First-principles data

| compound | space group | theory | result |
|---|---|---|---|
| Li2Pd5Sn | I4/mmm | DFT-r2SCAN | closest Li–Pd contact distance 2.70 Å; shortest Pd–Pd bond length 2.70 Å; closest Pd–Sn contact distance 2.70 Å |
| Na6MoBr12 | R-3 | r2SCAN+rVV10 | closest Mo–Br contact distance 2.47 Å; closest Na–Br contact distance 2.78 Å |
| BiAlS | C2/m | r2SCAN+rVV10 | closest Al–S contact distance 2.29 Å; closest Bi–Al contact distance 2.71 Å |
| Ir3Ge4 | C2/m | DFT-r2SCAN | closest Ir–Ge contact distance 2.38 Å |
| beta-molybdenum digermanide | - | DFT-r2SCAN | shortest Ge–Ge bond length 2.65 Å; closest Mo–Ge contact distance 2.69 Å |
| Ac3N3Br | R-3 | r2SCAN+rVV10 | closest Ac–N contact distance 2.47 Å; closest Ac–Br contact distance 3.46 Å |
| Rb2CaGeI6 | Fm-3m | r2SCAN+rVV10 | closest Ge–I contact distance 2.94 Å; closest Ca–I contact distance 3.05 Å; closest Rb–I contact distance 4.24 Å |
| CsFe4HC13O13 | Cc | r2SCAN+rVV10 | closest C–O contact distance 1.15 Å; closest Fe–H contact distance 1.64 Å; closest Fe–C contact distance 1.73 Å; closest Cs–O contact distance 2.97 Å |